Computed values

HfO2 (hafnium oxide) (Pca2_1), V_Hf-V_O, charge -1, spin 1/2, on the O site with 3 Hf at a mean 2.10 Å, about C1 symmetry, nucleus: Hf with 7 O at 2.06 to 2.25 Å, 3.79 Å from the atom with the most spin; DD-PBE0 on HSE06 geometries (remark: this charge is never the stable one; the electron may be partly the host's own; the isotropic part lacks core polarization); isotropic hyperfine coupling constant of ¹⁷⁷Hf: -5.66 MHz; ¹⁷⁷Hf anisotropic hyperfine parameter b (A∥ = a + 2b): 1.17 MHz